Ag2SbBS4 in Pmn21
functional: r²SCAN
B0: 60 GPa